We ran DFT-r2SCAN on Ba2MgIn3 [Cm] (at 1 GPa) (remark: without LO-TO splitting) and found that its ω_max(Γ) is 222 cm-1.
When YScAsTe [R3m] is calculated with DFT-HSE06 (remark: without LO-TO splitting), the ω_max(Γ) is 251 cm-1.
We ran DFT-PBEsol on tetragonal ZrTaRu2 [P4/mmm] (remark: without LO-TO splitting) and found that its ω_max(Γ) is 207 cm-1.
We ran SevenNet-0 (machine-learned potential) on hexagonal VIrMn [P6_3/mmc] (remark: without LO-TO splitting) and found that its ω_max(Γ) is 192 cm-1.
We ran r2SCAN+D3(BJ) on WMoSe4 [Cm] (at 2 GPa) (remark: without LO-TO splitting) and found that its ω_max(Γ) is 346 cm-1.
We ran PET-OMAD-S (machine-learned potential) on rhombohedral TaW2B6 [R-3m] (-1% uniaxial strain along [11-20]) (remark: without LO-TO splitting) and found that its ω_max(Γ) is 900 cm-1.
When MgCdSi2As4 [I-4] is calculated with DFT-PBEsol (remark: without LO-TO splitting), the ω_max(Γ) is 386 cm-1.
We ran GAM on Pt2CuAl [Cmmm] (remark: without LO-TO splitting) and found that its ω_max(Γ) is 292 cm-1.
When cubic In4BiSb3 [P-43m] (+2.4% uniaxial strain along [001], other dimensions held) is calculated with DFT-PBEsol (remark: without LO-TO splitting), the ω_max(Γ) is 161 cm-1.
When orthorhombic Cd3ZnS2Te2 [Pmm2] is calculated with DFT-r2SCAN (remark: without LO-TO splitting), the ω_max(Γ) is 266 cm-1.
We ran rVV10 on trigonal Zr2TiS3Se3 [P3m1] (remark: without LO-TO splitting) and found that its ω_max(Γ) is 325 cm-1.
We ran DFT-PBEsol on cubic Sr3PCl3 [Pm-3m] (remark: without LO-TO splitting) and found that its ω_max(Γ) is 227 cm-1.
We ran PET-OMAD-S (machine-learned potential) on TaMoSi [P-62m] (remark: without LO-TO splitting) and found that its ω_max(Γ) is 456 cm-1.
When AgCuAl2O4 [P-6m2] (+1% biaxial strain in the (0001) plane) is calculated with DFT-r2SCAN (remark: without LO-TO splitting), the ω_max(Γ) is 823 cm-1.
We ran DFT-r2SCAN on rhombohedral MgCd4Se5 [R3m] (-1.2% biaxial strain in the (0001) plane) (remark: without LO-TO splitting) and found that its ω_max(Γ) is 305 cm-1.
We ran DFT-PBEsol on AgAl4 [R-3m] (+1% uniaxial strain along [11-20]) (remark: without LO-TO splitting) and found that its ω_max(Γ) is 333 cm-1.
We ran PET-OMAD-S (machine-learned potential) on AgGaCl3Br [P1] (-2% uniaxial strain along [100]) (remark: without LO-TO splitting) and found that its ω_max(Γ) is 351 cm-1.
We ran DFT-r2SCAN on B2 RhAl [Pm-3m] (+2% uniaxial strain along [110]) (remark: without LO-TO splitting) and found that its ω_max(Γ) is 301 cm-1.
When rhombohedral Na2TaBiO6 [R3] (+1.6% biaxial strain in the (0001) plane, other dimensions held) is calculated with DFT-PBEsol (remark: without LO-TO splitting), the ω_max(Γ) is 774 cm-1.
We ran BEEF-vdW on tetragonal BaCaSbF [P4/nmm] (on the lattice of BaCaAsF) (remark: without LO-TO splitting) and found that its ω_max(Γ) is 248 cm-1.
When Bi4Sb2S3 [P-3m1] (+0.75% biaxial strain in the (0001) plane) is calculated with r2SCAN+D3(BJ) (remark: without LO-TO splitting), the ω_max(Γ) is 220 cm-1.
We ran DFT-r2SCAN on beta-Al2TiO5 [Cmcm] (+2.4% uniaxial strain along [010]) (remark: without LO-TO splitting) and found that its ω_max(Γ) is 871 cm-1.
When orthorhombic AgNCO [Cmcm] is calculated with DFT (LDA) (remark: doubtful: it relaxed to a cell whose proportions differ from the given one's by over 8%; without LO-TO splitting), the ω_max(Γ) is 2179 cm-1.
When Ba2SrMg2P4 [C2/m] is calculated with PET-OMAD-S (machine-learned potential) (remark: without LO-TO splitting), the ω_max(Γ) is 380 cm-1.
When LaHfNbO6 [P-31c] (+1% biaxial strain in the (0001) plane) is calculated with r2SCAN+D3(BJ)-ATM (remark: without LO-TO splitting), the ω_max(Γ) is 715 cm-1.
We ran MACE-MPA-0 (machine-learned potential) on Nb2Pd3 [Immm] (-1.5% uniaxial strain along [010]) (remark: without LO-TO splitting) and found that its ω_max(Γ) is 181 cm-1.
When monoclinic CdGe2I6 [C2/m] is calculated with r2SCAN+rVV10 (remark: without LO-TO splitting), the ω_max(Γ) is 169 cm-1.
We ran DFT-r2SCAN on tetragonal SrTiN2 [P4/nmm] (remark: without LO-TO splitting) and found that its ω_max(Γ) is 827 cm-1.
When monoclinic ZrHfSe2Te2 [P2/m] (on the lattice of ZrTiSe2Te2) is calculated with rVV10 (remark: without LO-TO splitting), the ω_max(Γ) is 227 cm-1.
When orthorhombic Cu2CdSiS4 [Pmn2_1] (-0.75% uniaxial strain along [010]) is calculated with DFT-r2SCAN (remark: without LO-TO splitting), the ω_max(Γ) is 519 cm-1.
When cubic Mg3ZnO4 [Pm-3m] (-1% biaxial strain in the (001) plane) is calculated with DFT-PBEsol (remark: without LO-TO splitting), the ω_max(Γ) is 535 cm-1.
When rhombohedral YTlS2 [R-3m] (on the lattice of YTlSe2) is calculated with DFT-r2SCAN (remark: without LO-TO splitting), the ω_max(Γ) is 245 cm-1.